rVV10 predicts that a nanosheet of orthorhombic TaNi2Te2 [Pnma, no. 62] (1L nanosheet) has a WF of 4.45 eV.
DFT-PBEsol predicts that a tetragonal YVGe(100) slab [P4/nmm, no. 129] (9.6 Å thick) has a WF of 3.57 eV.
optB86b-vdW gives a tetragonal MgTaIr2(110) slab [P4/mmm, no. 123] (8.5 Å thick) a WF of 4.80 eV.
vdW-DF3-opt2 predicts that the (010) surface of Nb2WMo3 [Cmmm] (20.2 Å film) has a WF of 4.74 eV.
DFT (LDA) predicts that a monoclinic PdAu4In(100) slab [C2/m, no. 12] (8.7 Å thick) has a WF of 5.06 eV.
DFT-PBEsol predicts that tellurium-site bromine (BrTe) (next to 3 Hf) in a sheet of Hf2TiSe2Te4 (on 1 of 12 sublattice sites) (remark: doubtful) has a WF of 4.79 eV.
hybrid DFT (HSE06) predicts that an orthorhombic MgRuIn2(010) slab [Cmcm, no. 63] (10.5 Å thick) has a WF of 3.03 eV.
HISS predicts that the (010) surface of In4HgTe3 [P2/c] (8.7 Å film) has a WF of 4.87 eV.